First-principles data

Calculations on Li6PO5I (F-43m) with HSE06 hybrid DFT yield a computed band gap of 6.89 eV.
Calculations on Pb2CdSn2S5 (R-3m) with r2SCANh yield a computed band gap of 0.76 eV.